Simulation summary

r²SCAN gives a native nickel interstitial in dinickel silicide in Pnma, No. 62 (near-⟨010⟩ Ni-Ni split interstitial on the Ni site) a relaxation volume in a 144-site supercell of 17.0 Å^3 and a QTAIM charge of the Ni interstitial atom of -0.71 e.

r²SCAN gives a germanium-on-silicon substitution in tungsten silicide in I4/mmm, No. 139 a relaxation volume in a 225-site supercell of 2.4 Å^3, a minimum interatomic distance between the defect atom and Si of 2.61 Å and a Q$_{Bader}$(Ge), defect atom of -0.19 e.

r²SCAN gives a sulfur-on-titanium substitution in C54 titanium disilicide in Fddd, No. 70 (remark: not checked against measurements) a relaxation volume of 9.6 Å^3, a biaxial strain coefficient of the formation energy, (001) plane, tensile strain positive of -134 meV/% and a ∂E$_{form}$/∂ε for [100] uniaxial loading with free lateral relaxation, tensile strain positive of -40 meV/%.

r²SCAN gives a carbon-on-arsenic substitution neighboring a vacant arsenic site in zinc blende gallium monoarsenide in F$\bar{4}$3m, No. 216 (lowest-energy configuration for each charge state) a defect relaxation volume for q = 0 of -35.0 Å^3, a lower bound over defect orientations of the formation energy change per unit tensile biaxial strain in the (001) plane, defect charge 0 of 125 meV/%, a largest (most positive or least negative) strain derivative of the formation energy among defect orientations, (001) biaxial tension, q = 0 of 247 meV/%, a rate of change of the formation energy with uniaxial-stress tensile strain along [110], q = 0, lowest value over orientations of 40 meV/% and a maximum ∂E$_{form}$/∂ε over orientations, uniaxial tension along [110] with lateral relaxation, charge state 0 of 179 meV/%.